Calculated properties

## GaN (wurtzite), Y content 33.3% of cation sites, (0001) thin film under -3% biaxial strain, one quasirandom Ga₃₂Y₁₆N₄₈ supercell, monodomain state
r2SCAN+rVV10 results
remark: this method missed its lab check
piezoelectric constant d33,f of a clamped film (along its normal): 3.76 pm/V

## cubic AlP, Co interstitial
r2SCAN with HSE06 band edges results
remark: a lower state may be missing; less sure for a partly filled d or f shell
transition level above valence band (+1/0): 1.74 eV
transition level below conduction band (+1/0): 0.54 eV
transition level above valence band (0/-1): 2.04 eV
transition level below conduction band (0/-1): 0.24 eV

## interstitial oxygen at an asymmetric 86° grain boundary in hexagonal close-packed ruthenium, boundary planes (8 -9 1 5)/(4 -3 -1 -15), site 11 of 143, sorted from most to least stable with an ML potential, 0.97 solute atoms nm⁻²
r2SCAN + Landauer transport results
remark: this method missed its lab check on pure metals' clean boundaries
specific resistance added to the clean boundary's: -0.008 fΩ m²
specific resistance: 0.806 fΩ m²
mean electron reflection probability (incident from the (8 -9 1 5) grain): 54.0 %
mean electron reflection probability (incident from the (4 -3 -1 -15) grain): 59.9 %
Landauer conductance per area: 0.7064 ×10¹⁵ S/m²

## the Os2Al3-type Ru2Al3(110) / 8 Cl atoms per nm² / Os2Al3-type Ru2Al3(110) junction, listed from the bottom up, close-packed rows parallel
r²SCAN results
remark: an idealized interface
mean Bader charge of the interlayer's Cl atoms: -0.65 e
shortest Cl-Al distance: 2.26 Å
shortest Cl-Ru distance: 2.40 Å

## Ge–H oxidation reaction between the germanium model cluster GeH(GeH₃)₂-H and H₂O₂ in water, one-step oxidation, [etchant] = 1 M, 2 extra explicit H2O
PBE0-D3(BJ)/SMD//B3LYP-D4 results
remark: this method missed its lab check; the change with temperature is unreliable; B3LYP-D4 and ωB97M-V disagree, so the saddle may be misplaced; ωB97M-V's barriers for Ge and SiGe are far above those from measured etch rates
log10 of the Eyring rate per bond in s⁻¹ (80 °C, 1 mol/L of etchant): -6.7

## α-cristobalite SiO2(101) with 4.9 single silanols per nm², reaction O-Sn(NMe2)3* → O-SnH(NMe2)2* + MeN=CH2 (β-hydride elimination; following O-H* + Sn(NMe2)4 → O-Sn(NMe2)3* + HNMe2; the grafted Sn is bonded to one O of the surface), 1.63 nm² cell
r2SCAN+rVV10 results
zero-point correction to the activation barrier: -0.18 eV

## indium zinc oxide (amorphous, 5 In per 1 Zn), O atom (bonded to 3 In; to 4 In without the defect; 3.07 Å from the defect) at an O vacancy (charge +2; the missing O was bonded to 3 In; nearest metals In at 2.0 Å, In at 2.3 Å, In at 2.7 Å, In at 3.2 Å and In at 3.3 Å)
LAK on r2SCAN geometries results
remark: such values missed their lab check; a learned potential made the glass; the sign means little, as η is near 1
quadrupole coupling C_Q of ¹⁷O: 1.97 MHz

## cubic AsB, Mg interstitial, in the q = +2 charge state
GGA-PBEsol results
remark: from a small supercell, whose images affect the defect strongly
on-site force constant of Mg (in any direction): 15.9 eV/Å²

## N on O's site in amorphous In-Ga-Zn oxide (In:Ga:Zn = 2:1:1), at an O site originally bonded to In at 2.02 Å, In at 2.06 Å, In at 2.12 Å
r²SCAN results
remark: a learned potential made the glass; not checked against measurements, and a related check on crystals missed; a single hole may be bound too weakly; one site in one model
transition level below conduction band (+1/0): 0.20 eV
transition level below conduction band (0/-1): 0.38 eV
transition level above valence band (+1/0): 0.84 eV
transition level above valence band (0/-1): 0.66 eV

## asymmetric 52.2° grain boundary (3 -4 0)/(2 -11 10) (Σ75) in fcc Cu
PBEsol + Landauer transport results
remark: the same calculation in r2SCAN missed its lab check; may depend on the cell's size; a form of nearly equal energy has another resistance; may not be converged
specific resistance: 0.195 fΩ m²
mean electron reflection probability: 18.6 %
Landauer conductance per area: 0.9518 ×10¹⁵ S/m²

## polar Pca2₁ HfO₂ containing Al on 6.25% of cation sites together with compensating O-site vacancies on 1.56% of O sites, (001) layer, -3% biaxial strain, one quasi-random Hf₃₀Al₂O₆₃ structure, lowest polarization-inversion path found with no constraint on the path, 32 formula units
HSE06 on r2SCAN+rVV10 geometries results
calculated band gap (at the transition state): 5.60 eV

## Si(110):H with a single H on every topmost Si atom, C atom (in C2H5; bonded to 2 H and C, and to Si of the surface) of reacted C2H4 (turned into C2H5 (with H from the slab, on Si)), adsorbed at an areal density of 0.80/nm²
r2SCAN ΔSCF on r2SCAN+rVV10 geometries results
remark: other products may be lower
core-level C 1s binding energy (from the vacuum level of the adsorbate-free surface, calibrated to one measured line): 288.57 eV

## B_Si in δ-Ni₂Si(100) (Ni termination, depth 3.5 Å), axis convention b < a < c
rev-vdW-DF2 results
height of B above the clean surface's top atoms: -3.74 Å
displacement of B from the lattice site: 0.26 Å
distance from B to the nearest Ni: 2.02 Å
Bader charge of B: -0.08 e
largest displacement of a host atom: 0.47 Å

## amorphous Ga₂O₃, O atom (of those within 4 Å) whose 1s level changes most at an O vacancy (charge +2)
r2SCAN with a full core hole results
remark: such values missed their lab check; a learned potential made the glass; some sites aren't minima in HSE06; some sites include a lasting rearrangement of the glass
onset of the O K-edge absorption (where the cross-section reaches 0.25 Mb, with 1 eV broadening, calibrated to ZnO's measured peak, mean over 16 sites): 532.76 eV
onset of the O K-edge absorption (where the cross-section reaches 0.25 Mb, with 1 eV broadening, calibrated to ZnO's measured peak, lowest of 16 sites): 532.16 eV
onset of the O K-edge absorption (where the cross-section reaches 0.25 Mb, with 1 eV broadening, calibrated to ZnO's measured peak, highest of 16 sites): 533.29 eV
scatter (1σ) of the onset of the O K-edge absorption (over 16 sites): 0.31 eV
centroid of the O K-edge absorption (over 528 to 548 eV, with 1 eV broadening, calibrated to ZnO's measured peak, mean over 16 sites): 538.84 eV
centroid of the O K-edge absorption (over 528 to 548 eV, with 1 eV broadening, calibrated to ZnO's measured peak, lowest of 16 sites): 538.48 eV

## bixbyite In₂O₃ (Ia-3, cubic), N-on-O substitution, charge 0, spin 1/2, about C1 symmetry, nucleus: O with 4 In at 2.17 to 2.21 Å, 2.84 Å from the atom with the most spin
HSE results
principal ¹⁷O hyperfine value (smallest in size): -3.90 MHz
principal ¹⁷O hyperfine value (middle in size): -4.23 MHz
principal ¹⁷O hyperfine value (largest in size): -23.1 MHz
core-polarization part of the isotropic ¹⁷O hyperfine coupling: 5.12 MHz

## hexagonal GaN, Sn-on-Ga substitution neighboring a missing N atom, net magnetization 1 μB (q = +1), 0 μB (q = 0)
DD-r2SCAN results
remark: a lower electronic state was found; such values missed their lab check
emission width at 0 K (hole capture at charge 0): 0.38 eV